Simulation summary

| crystal | symmetry | system | functional | remark | γ<sub>surf</sub> [J/m²] |
|---|---|---|---|---|---|
| TiRhCoZn | F-43m | (110) slab, film 8.3 angstroms in thickness | HISS | doubtful: it includes the strain energy of another functional's geometry | 2.64 |
| Fe6Co | R-3m | (0001) surface, 17.0 Å film | HISS | doubtful: it includes the strain energy of another functional's geometry | 2.09 |